Simulation summary

1. molybdenum carbide Mo2C (#58), (110) face, film 10.4 angstroms in thickness: N12 (remark: doubtful: it includes the strain energy of another functional's geometry) surface energy per unit area 3.08 J/m2
2. ScRuNiZn (F-43m): SevenNet-0 (machine-learned potential) E_form -0.40 eV/atom
3. SrPb2O2BrCl (#2): revTPSS (remark: doubtful: it includes the strain energy of another functional's geometry) enthalpy of mixing ΔH_mix from the C2/m end members SrPb2O2Cl2 and SrPb2O2Br2 1.223 meV per atom
4. strontium tin oxide Sr2SnO4 (#138), substitutional Ru on the Sn site (Ru(Sn)), 1 in every 4 substituted: DFT-HSE06 theoretical energy of the lowest unoccupied state relative to the highest occupied state 2.003 eV, total spin magnetic moment of the cell 2 μB, maximum atom-resolved spin moment 1.535 μB
5. GaAlS2Se (#36): rev-vdW-DF2 (remark: doubtful) directionally averaged hole effective mass (harmonic mean) 0.784 m₀
6. Zr6C2N (P42/mnm), (100) surface, 10.8 Å film: DFT-PBEsol surface energy per unit area 2.52 J/m2
7. Co2Pt7 (Fmmm): MACE-MPA-0 (machine-learned potential) Hill shear modulus 85.66 GPa, polycrystalline Young's modulus (Hill) 231.2 GPa, Poisson's ratio (Voigt–Reuss–Hill average) 0.349, aggregate compressional wave velocity VP 4.473 km/s, transverse acoustic velocity vT in polycrystalline form 2.152 km/s, elastic-constant Debye temperature TD 293.4 K
8. chalcopyrite MgSiP2 (I-42d), Ge substituting for P, 1 in 20: DFT (LDA) total spin magnetic moment of the cell 0.987 μB, maximum atom-resolved spin moment 0.238 μB
9. CaNbIr2Zn (F222): PBEsol+SOC density of states within about 0.4 eV of the Fermi energy 0.542 states/eV per atom
10. TiSnPtS6 (R3), sheet, 3 layers: r2SCAN+rVV10 directionally averaged hole effective mass (harmonic mean) 4.088 m₀
11. TaNbCl6Br2 (#5): rev-vdW-DF2 E_form -1.41 eV/atom
12. V3Ag2SbS6 (#157), substitutional Cl on the S site (Cl(S)) (3-fold site), 1 in every 18 substituted: DFT-HSE06 density of states within about 0.4 eV of the Fermi energy 0.424 states/eV per atom
13. Ti3Ir2NiIn2Al (#38), (010) face, film 6.3 angstroms in thickness: DFT-HSE06 theoretical electronic band gap 0.00 eV
14. SrGeBr4 (#5): r2SCAN+rVV10 lattice parameter along the a axis 12.37 Å, lattice constant b 4.479 Å, c 7.395 Å
15. Ti3MoC4 (I4/mmm), (100) surface, 6.4 Å film: DFT-PBEsol vacuum work function 3.92 eV
16. Zr2TaNb2VN2 (#107): DFT-r2SCAN theoretical electronic band gap 0.00 eV
17. Zr3TiNb3N8 (R-3m), neutral N vacancy (6-fold site), 30-atom cell: HSE12 (remark: doubtful: the cells may differ in a second way, such as a distortion that only some of them made, so their differences needn't come from the stated change) density of states within about 0.4 eV of the Fermi energy 0.260 states/eV per atom
18. Zr-Au-Sn compound Zr6AuSn (#200), substitutional In on the Sn site (In(Sn)), 1 in every 4 substituted: r2SCAN+D3(BJ) ΔE_sub 0.59 eV
19. Ti-Ta-In compound Ti3TaIn2 (#123), substitutional Hf on the Ta site (Hf(Ta)), 1 in every 4 substituted: DFT-r2SCAN lattice parameter along the a axis 3.323 Å, c 10.17 Å, ⟨dNN⟩ (dopant site, 8-fold coordination) 2.856 Å, atomic volume change ΔΩ/Ω0 1.023 %
20. NbMoAg2Al4 (Pmm2), neutral Mo-on-Al antisite (site 4 of 4), 32-atom cell: DFT-r2SCAN density of states within about 0.4 eV of the Fermi energy 0.590 states/eV per atom
21. lanthanum tin oxide LaSnO, film, in (100) orientation,, approximately 10 Å thick, indexed in the unit cell of the ordered structure: DFT-HSE06 theoretical electronic band gap 0.00 eV
22. Ta-Cr compound Ta4Cr, film, in (100) orientation,, t_film ≈ 7 Å, surface ∥ parent {210}_cubic, outermost Ta → Hf: WC vacuum work function 3.69 eV
23. TaNb3As2P2 (#5), neutral P-site vacancy (V(P)), pure-element reservoirs, 32-atom supercell: DFT-PBEsol E_f 4.72 eV
24. Fe4NiAl3 (Cmmm): EAM (force field) bulk elastic modulus 104 GPa